Calculated properties

## TaIrGe (F-43m), gap: own, wavelength: 365, period: 100, width: 30, height: 150
Meep, on r2SCAN results
wire-grid extinction ratio at 365 nm: 50.0 dB
wire-grid transmittance at 365 nm: 56 %

## Sr3SnI2 (C2/m), temperature: 900, bands: hse06, carriers: electrons, doping: 19
phonons at Γ and the response to a field (r2SCAN+rVV10) results
static permittivity, as AMSET was given it: 13.9
polar phonon's effective energy: 15 meV

## LiI (P4/nmm)
r2SCAN+D4 results
net moment: 0.0 μB per atom

## B1 AgF
HSEsol results
energy of formation: -1.0 eV per atom
experimental value: formation enthalpy -48.5 kcal/mol (NaCl type, 298 K)

## Ge3TeSe2 (P3m1), temperature: 300
Boltzmann equation in the hybrid HSE06 results
mean lattice thermal conductivity at 300 K by the Boltzmann equation in HSE06: 2.03 W/(m K)
lattice thermal conductivity in its worst direction at 300 K by the Boltzmann equation in HSE06: 1.12 W/(m K)
ratio of the best direction's lattice thermal conductivity to the worst's at 300 K by the Boltzmann equation in HSE06: 2.24
mean width of the phonons, as a share of their frequency, at 300 K by the Boltzmann equation in HSE06: 3.30 %
share of the lattice thermal conductivity that is tunnelling between modes at 300 K by the Boltzmann equation in HSE06: 10.23 %

## (01-12)-oriented VWMo surface (P3m1)
DFT-r2SCAN results
surface energy: 3.4 J/m²

## Mg2HfIr2Ag (P-3m1)
DFT-r2SCAN results
net moment: 0.0 μB per atom

## (110)-oriented CuAlO2 surface (Pna21)
DFT-r2SCAN results
ionization potential: 4.9 eV

## (10-1)-oriented HfZrCu surface (C2/m)
DFT-r2SCAN results
surface energy: 2.1 J/m²

## MgNb6O16 (P1)
DFT-r2SCAN results
energy of formation: -2.9 eV per atom

## YTa3O9 (P21/m)
DFT-r2SCAN results
share of the positive part of the expansion at 300 K that modes with a negative Grüneisen parameter cancel, by r2SCAN: 0.00 %
mean linear thermal expansion at 300 K in the full quasi-harmonic approximation by r2SCAN: 6.4 10⁻⁶/K

## SrC2 (Cmce)
HSE06+D3 results
energy of formation: 0.0 eV per atom
experimental value: SrC2 (tetragonal, I4/mmm): formation enthalpy -84.5 kJ/mol (298 K)